{"compound": "As1 Au1 Te1", "space_group": "C2/m", "method": "r2SCAN+rVV10", "remark": "doubtful: it includes the strain energy of another functional's geometry", "formation enthalpy [eV per atom]": 0.03}
{"compound": "TiNbWRu", "space_group": "Pmmm", "system": "neutral Ru-on-W antisite, 32-atom cell, from the pure elements", "method": "AM05", "remark": "doubtful: it includes the strain energy of another functional's geometry", "formation energy [eV]": -0.94}
{"compound": "Ca2PtAu", "space_group": "P4/mmm", "system": "(110) surface, 12.4 Å film", "method": "HSE03", "remark": "doubtful", "electronic density of states near the Fermi level (within about 0.2 eV) [states/eV per atom]": 0.359}
{"compound": "CrMn3S6", "space_group": "R-3", "system": "neutral Mn vacancy (site 2 of 2), 30-atom cell, from the pure elements", "method": "MACE-MPA-0 (machine-learned potential)", "formation energy [eV]": 1.98}
{"compound": "B20 PtAl", "space_group": "P213", "system": "Mn substituting for Pt, 6.25% Mn", "method": "HSEsol", "electronic density of states near the Fermi level (within about 0.4 eV) [states/eV per atom]": 0.113, "near-EF spin polarization [%]": -23.70, "cell spin magnetic moment [μ_B]": 4.556, "maximum local spin moment [μ_B]": 4.234}
{"compound": "Ca1 Co1 Ge2 Ni1", "space_group": "I-4m2", "method": "HSE06 hybrid DFT", "electronic density of states near the Fermi level (within about 0.2 eV) [states/eV per atom]": 0.387, "near-EF spin polarization [%]": -1.74, "maximum local spin moment [μ_B]": 1.699}
{"compound": "Al2 Bi1 Ga4 N8 Sc1", "space_group": "Pm", "method": "HSE06 hybrid DFT", "ρ_calc [g/cm³]": 5.852, "⟨dNN⟩ [Å]": 1.956, "lattice constant a [Å]": 5.563, "b [Å]": 6.583, "c-axis lattice parameter [Å]": 5.735, "interaxial angle β in the conventional cell [degrees]": 109.2}
{"compound": "Mg1 Ni2 O5", "space_group": "C222₁", "method": "HISS", "remark": "doubtful: the cells may be in different spin or electronic states, so their differences needn't come from the stated change", "theoretical width of the largest electronic gap close to EF [eV]": 0.367, "theoretical E_LUMO − E_HOMO [eV]": 0.367, "maximum local spin moment [μ_B]": 1.272}
{"compound": "Al2 As1 In2 P3", "space_group": "Fmm2", "system": "Sn-for-As substitution (Sn_As), substituted fraction x = 1/4", "method": "HSE06 hybrid DFT", "theoretical width of the largest electronic gap close to EF [eV]": 0.580, "cell spin magnetic moment [μ_B]": 1, "maximum local spin moment [μ_B]": 0.160}
{"compound": "Hf6 In2 N1", "space_group": "Fm-3m", "method": "SCAN", "average volume per atom [A^3/atom]": 19.0}
{"compound": "Hg1 Mg2 Se3", "space_group": "Cc", "system": "(010) facet, d_slab = 6.4 Å", "method": "DFT (PBEsol)", "E_vac − E_VBM [eV]": 5.94}
{"compound": "Sr4Zn2AlSi5", "space_group": "P-6m2", "method": "HSE06 hybrid DFT", "electronic density of states near the Fermi level (within about 0.4 eV) [states/eV per atom]": 0.311}